Computed values

Formula  Space group  Case  measured  Theory  Computed band gap [eV]
intermetallic La$_3$Au$_3$Bi$_4$  I-43d, No. 220  external pressure of 2 GPa  -  DFT-HSE06  0.81
CdCN2  R-3m  -1.6% biaxial strain in the (0001) plane  -  DFT-HSE06  3.62
BiSb$_3$Se$_6$  C2/c, No. 15  -  -  DFT-PBEsol  0.00
Ti6Nb3FeRu2  Cmmm  -4.5% uniaxial strain along [100], other dimensions held  -  DFT-HSE06  0.00
Na4CaBi2  R-3m  -  -  DFT-r2SCAN  0.49
V$_2$AlC MAX phase  -  -  band gap 0 eV (MAX phase, a metal, no gap)  DFT-r2SCAN  0.00
Ir2PtNi  I-4m2  -  -  DFT-PBEsol  0.00
ordered VS$_{0.5}$Se$_{1.5}$  Pmn2$_1$, No. 31  biaxially strained by +1.5% in the (001) plane  -  DFT-HSE06  0.00
copper tin telluride Cu$_2$SnTe$_3$  Imm2, No. 44  -  -  PBEsol+D3  0.00
Ni2CoAl3  P3m1  -  -  HSE03  0.00
C$_4$N$_5$Se$_3$  P-1, No. 2  biaxially strained by -1% in the (001) plane  -  DFT (LDA)  0.00
PbZn3Te4  I-42m  -  -  vdW-DF3-opt1  0.35